Simulation summary

Q: What does PBEsol on HSE06 geometries give for F on C's site next to Si on C's site in 4H-SiC (P63mc) (4H polytype, charge 0, spin 1/2, on the quasi-cubic site of C and the quasi-cubic site of C, about C1 symmetry, nucleus: F with 1 Si at 1.62 Å, part of the defect, 2.19 Å from the atom with the most spin) (remark: in a test radical the isotropic part was over 25% off the all-electron value)?
A: The isotropic ¹⁹F hyperfine coupling a is 422 MHz and the axial ¹⁹F hyperfine coupling b (A∥ = a + 2b) is 39.7 MHz.